Calculated properties

MnFeSSe [R3m, No. 160], (11-20) slab, 5.2 Å slab by WC → net magnetic moment 1.34 μB/atom
YMnAl [P4/nmm], (100) surface, 10.5 Å film by DFT (PBEsol) → net magnetic moment 0.84 μB/atom
L12 Pd3Fe [Pm-3m] by DFT (PBE) → net magnetic moment 1.07 μB/atom; vs measured: saturation moment per atom 1.1 μB (Cu3Au type, atomically ordered, low temperature)
TiYSi [P4/nmm, No. 129] by r2SCAN meta-GGA → net magnetic moment 0.16 μB/atom